1. K2Fr2OBrCl (I4mm): HSE06 hybrid DFT crystal density 4.246 g/cm^3, avg. NN distance r_NN 2.937 Å, unit-cell parameter a 5.299 Å, c 18.26 Å, average distance d_avg from Br to the 9 nearest atoms 3.703 Å, average distance d_avg from Cl to the 9 nearest atoms 3.667 Å
2. Y2ZrAl6 (P6/mmm): revTPSS V/N 19.5 Å³ per atom